PBEsol predicts that ordered Hf0.25Zr0.75CoFeIn [P-43m, #215] has a minimum optical phonon frequency ω_min at the Γ point (imaginary modes negative) of 116.8 cm-1.